Formula, System, Functional, Remark, Result
gaseous RhCp(CO)(NMe3)⁻, "doublet, anion of: carbonyl(cyclopentadienyl)(trimethylamine)rhodium", ωB97X-D3(BJ), -, unpaired spin population on the carbon monoxide ligand from Hirshfeld analysis 0.00; Hirshfeld spin population on the trimethylamine ligand 0.08
clean Al(110) surface after uptake of 17.8 S atoms/nm², lateral cell area of 0.90 nm², r2SCAN+rVV10, "a rebuilt layer, which a real surface needn't reach", "mean Bader charge of lifted surface Al bonded to 4 S from the added atoms, before modification 0.03 e; average Bader atomic charge after the modification, for lifted surface Al bonded to 4 of the added S 2.36 e; Al–Al distance prior to modification, averaged over the intact back bonds of a lifted surface Al that ends up bound to 4 added S 2.798 angstrom; mean interatomic distance r(Al–Al) in the intact back bonds once the surface is modified, for a lifted surface Al with 4 added S attached 3.414 angstrom"